Q: What does r2SCAN meta-GGA give for an O vacancy with 2 N in place of 2 O beside it near the interface of amorphous SiO2 on amorphous InGaZnO4 (model 2) (1.2 Å into the amorphous InGaZnO4 from interface 1) (remark: one site in one model; one charge is only metastable; the glass itself may hold the carrier; includes a wider rearrangement of the stack; the same calculation in HSE06 missed its lab check)?
A: The +3/+1 CTL referenced to the VBM of amorphous InGaZnO4 is -0.27 eV and the +2/+1 CTL referenced to the VBM of amorphous InGaZnO4 is -0.87 eV.